First-principles data

AlGa3N4 (space group Pmm2, no. 25), C on the N site (next to 1 Al and 3 Ga), 1 in 16 / GGA-PBEsol (remark: doubtful) / energy of substitution: 4.02 eV
SnZnCu2O4 (space group Pmm2, no. 25) / PBEsol+DMFT / highest long-lived on-site d-electron moment in the paramagnetic (PM) phase: 0.842 μB / largest unscreened (instantaneous) d-shell local moment: 0.939 μB
Mo2Rh2Pt5 (space group C2/m), (001) surface, 15.6 Å film / HSE / calculated bandgap: 0.00 eV
SnIn2O5 (space group Cmcm, no. 63) / LDA (remark: doubtful: it includes the strain energy of another functional's geometry) / heat of formation: -1.94 eV per atom
TaVP2O10 (space group P4mm) / vdW-DF3-opt2 / atomic volume: 11.7 Å^3/atom
Hg3SnSe4 (space group I-42m, no. 121), (100) face, 6.3 Å film / r²SCAN / mean nearest-neighbour distance: 2.480 Å / separation of the film's two opposite outermost atomic planes: 6.458 Å / shortest interatomic distance: 2.452 Å
In7As5Sb2 (space group I-4m2, no. 119), Sn on the In site (site 4 of 4), 1 in 14 / rev-vdW-DF2 / calculated energy gap between occupied and unoccupied states: 0.000 eV
GdPt2Si2 (space group P4/nmm), (100) surface, 4.2 Å film / GGA-PBEsol / net magnetic moment μ: 1.41 μ_B/atom
vacancy-ordered double perovskite rubidium hexachlorohafnate (space group Fm-3m, no. 225), Sc on the Hf site, 1 in 4 / GGA-PBEsol (remark: doubtful) / net magnetic moment of the simulation cell (spin only): 0.499 μB / largest local magnetic moment (spin contribution): 0.050 μB
V2Nb3C2N3 (space group P3m1, no. 156) / PBEsol+DMFT / highest long-lived on-site d-electron moment in the paramagnetic (PM) phase: 0.224 μB / largest unscreened (instantaneous) d-shell local moment: 1.737 μB
AlInAg6 (space group P4/mmm, no. 123), Pb on the Ag site (next to 8 Ag, 2 Al and 2 In), 1 in 24 / GGA-PBEsol / energy of substitution: 0.90 eV
C54 titanium disilicide (space group Fddd, no. 70), Ir on the Si site, 1 in 24 / rev-vdW-DF2 / D(E) averaged from about 0.4 eV below to about 0.4 eV above EF: 0.438 states/eV per atom